Simulation summary

MACE-MPA-0 (machine-learned potential) predicts that In2Cu5Au in I4/mmm has a K0 of 111 GPa. SevenNet-l3i5 (machine-learned potential) gives Ir3CaB in Pm-3m a K0 of 179 GPa. DFT (PBEsol) predicts that Pb2HgBr4 in C2/m has a K0 of 10 GPa. DFT (PBEsol) gives TiBaN2 in P4/nmm a K0 of 114 GPa. PET-OMat-S (machine-learned potential) predicts that Co2BaO6 in P-31m has a K0 of 87 GPa. DFT (PBEsol) gives HgGeSb2 in R-3m a K0 of 65 GPa. hybrid DFT (HSE06) predicts that Al2Ru3W in P4/mmm has a K0 of 249 GPa. DFT (r2SCAN) gives B5N3As2 in Imm2 a K0 of 216 GPa. PET-OMat-S (machine-learned potential) predicts that Pd2RhAl in P4/mmm has a K0 of 178 GPa. PET-OMat-S (machine-learned potential) gives ErPtP in F-43m a K0 of 115 GPa. PET-OMat-S (machine-learned potential) predicts that ZnAg3La in Cm has a K0 of 64 GPa. PET-OMAD-S (machine-learned potential) gives In2AlP2As in I-4m2 a K0 of 66 GPa. MACE-MPA-0 (machine-learned potential) gives Ir9Fe2Cr in P-3m1 a K0 of 324 GPa. DFT (PBEsol) predicts that Hf3ZrN4 in Pmm2 has a K0 of 275 GPa. DFT (PBEsol) gives AlAuZr in F-43m a K0 of 128 GPa. PET-OMAD-S+D3(BJ) (machine-learned potential) gives AgSc5S8 in F-43m a K0 of 78 GPa.